1. V5W3Pd4 [I4mm], I4mm order with 33% unlike pairs: HSE06 hybrid DFT density of states within about 0.4 eV of the Fermi level 0.525 states/eV per atom